According to HSE06-D3(BJ)//r2SCAN+rVV10, SiH4 adsorbed on amorphous HfO2 with 6.7 OH per 100 Å² of surface (lateral cell area: 1.19 nm²) (remark: not checked against measurements; one patch of a glass that a learned potential made) has a molecular adsorption energy (negative if bound) of -0.51 eV. According to r2SCAN+rVV10, anatase TiO2 with 2 Ga for Ti and 2 interstitial H in 8 formula units (lowest arrangement found, stress-free) (remark: this method missed its lab check; these methods wrongly put other TiO2 phases below rutile) has a relative phase energy E − E(rutile) of 61.8 meV per formula unit.